Simulation summary

## Re impurity at the (11-21) symmetric tilt boundary with [1-100] tilt axis in hexagonal close-packed Ru, substituting for Ru on the boundary plane, one solute atom per 0.84 nm²
DFT (r2SCAN) results
remark: this method missed its lab check
segregation energy from substitutional solution in bulk ruthenium (negative when the solute is bound): -0.02 eV